Simulation summary

Calculations on orthorhombic BaSrIn$_{2}$ (Pmm2) with r2SCAN meta-GGA yield a N_5d(E$_{F}$) of Ba in states/(eV·Ba atom) of 0.44, a N_4d(E$_{F}$) of Sr in states/(eV·Sr atom) of 0.34, a N_5s(E$_{F}$) of In in states/(eV·In atom) of 0.037 and a N_5p(E$_{F}$) of In in states/(eV·In atom) of 0.44.